First-principles data

HSE06 ΔSCF on r²SCAN+rVV10 geometries run on (0001) surface of β-Si3N4 with NH2 and NH coverages of 6.0 and 6.0 nm⁻², surface N atom (bonded to H and Si, and to Si of the adsorbate; accepting an H bond from N, donating an H bond to N; level with the adsorbate-free surface's top heavy atom) beside the adsorbed product of the step N-H* + SiMe3Cl → N-SiMe3* + HCl, adsorbed at an areal density of 0.67/nm² (remark: its lab check passed, but had no case like this; the product may have lower forms) finished: N 1s core-electron binding energy (CEBE) from the adsorbate-free substrate's vacuum level on a scale anchored to one measured line = 401.06 eV, N 1s binding energy shift relative to the substrate peak = 0.62 eV
PBEsol ΔSCF on r²SCAN+rVV10 geometries run on amorphous SiO2 with 4.1 OH per nm², N atom (in C2H8NOSi; bonded to 2 C and Si) of the adsorbed product of the step O-SiH(NMe2)2* + H2O → O-SiH(NMe2)(OH)* + HNMe2 (earlier: SiH(NMe2)3 binds at O-H and loses NMe2 as HNMe2), coverage 0.69 per nm² (remark: its lab check passed, but had no case like this; one small patch, and a learned potential made the glass; the surface is metastable, as it has a lower form; the product may have lower forms) finished: N 1s core-electron binding energy (CEBE) from the adsorbate-free substrate's vacuum level on a scale anchored to one measured line = 404.28 eV